{"formula": "ZrSiC2", "sg": "No. 186", "xc": "r2SCAN meta-GGA", "heat of formation [eV per atom]": -0.1}
{"formula": "VMn", "sg": "Pm-3m", "xc": "DFT (PBEsol)", "density of electronic states g(E) within roughly 0.2 eV on either side of the Fermi level [states/eV per atom]": 0.351, "average Fermi velocity [10⁵ m/s]": 5.314, "VRH shear modulus G [GPa]": 127.9, "polycrystalline Young's modulus (Hill) [GPa]": 330.6, "elastic stiffness constant C11 [GPa]": 532.9, "elastic stiffness constant C12 [GPa]": 131.9}
{"formula": "ordered GaTe0.5S0.5", "sg": "No. 123", "xc": "PW91", "remark": "doubtful", "density of electronic states g(E) within roughly 0.2 eV on either side of the Fermi level [states/eV per atom]": 0.398, "average Fermi velocity [10⁵ m/s]": 6.918}
{"formula": "MnLi2O2F", "sg": "No. 9", "case": "(001)-plane biaxial strain: -1%", "xc": "r2SCAN meta-GGA", "net magnetization [μ_B/atom]": 0.7}
{"formula": "Ga2AlInN3P", "sg": "No. 6", "case": "(001)-plane biaxial strain: -2%", "xc": "RPBE", "remark": "doubtful: the gap is so narrow that the bands may be crossed or inverted", "theoretical E_gap [eV]": 0.1}
{"formula": "SrAl2TiO6", "sg": "I-42m", "xc": "DFT (PBE)", "electron effective mass [m₀]": 1.34}
{"formula": "PtHfSe4", "sg": "No. 10", "case": "P = 8 GPa", "xc": "PBE+D3(BJ)", "average volume per atom [Å3/atom]": 20}
{"formula": "CaSn2AsBi", "sg": "P3m1", "xc": "DFT-LDA", "theoretical E_gap [eV]": 0.0}
{"formula": "Sn2GeSiO8", "sg": "Cmm2", "case": "-3.6% biaxial strain in the (010) plane", "xc": "SevenNet-0 (machine-learned potential)", "strain-induced change in total energy [meV atom⁻¹]": 50.85, "mean in-plane stress σ_∥ (positive = tensile) [GPa]": -22.97}
{"formula": "NaSi2N3", "sg": "No. 36", "xc": "DFT (PBE)", "theoretical E_gap [eV]": 4.3}
{"formula": "CuCl2", "case": "nanosheet, +0.5% equibiaxial in-plane strain", "xc": "DFT (PBE)", "remark": "doubtful", "net magnetization [μ_B/atom]": 0.3}
{"formula": "AuHg3", "sg": "Pm-3m", "xc": "DFT (PBEsol)", "remark": "doubtful: the cell is unstable against strain in DFT", "elastic stiffness constant C11 [GPa]": 82.57, "elastic stiffness constant C12 [GPa]": 71.40, "elastic stiffness constant C44 [GPa]": -20.14}